According to PET-OMat-S (machine-learned potential), Ni4BC [I422] has a mixing energy relative to Ni2B and Ni2C in the I4/mcm structure of 19.14 meV/atom.

According to r²SCAN, Ni8BC3 [P422] (remark: doubtful: the cell and its end members may not have kept one structure) has a mixing energy relative to Ni2B and Ni2C in the I4/mcm structure of 10.44 meV/atom.